Calculated properties

formula; system; method; remark; electron affinity [eV]
WMoSe3Te; sheet, +1.5% uniaxial strain along a shortest lattice vector; PBEsol; doubtful; 4.0
lead(II) telluride (PbTe); sheet; HSE06; -; 4.1
lead monoxide (PbO); sheet, using the SnO cell parameters; HSE06; -; 1.6
Hf1 S2 Se2 Sn1; sheet; HSE06; doubtful; 6.1